YSc₂InAlN₅(010) in Imm2, orthorhombic, 4.6 Å film
functional: r²SCAN
electron affinity (EA): 2.28 eV

hexagonal GeO₂
functional: DFT-LDA
theoretical largest gap near E_F: 3.239 eV
theoretical energy separation between the highest filled and lowest empty states: 3.239 eV
experiment: band gap 6.6 eV (hexagonal, quartz type)

YSc2AlN4 in Pmmm
functional: PET-OMAD-S (machine-learned potential)
remark: doubtful: the cell and its end members may not have kept one structure
energy of mixing ΔE_mix (reference states: YSc₃N₄ and YAl₃N₄, both in space group Pmmm): 14.29 meV atom⁻¹

ordered PbS₀.₅Se₀.₅ in R3̄m, rhombohedral, neutral selenium-on-sulfur antisite (Se_S), 28-atom cell, from the pure elements
functional: GGA-PBE
remark: doubtful
E_form: -0.02 eV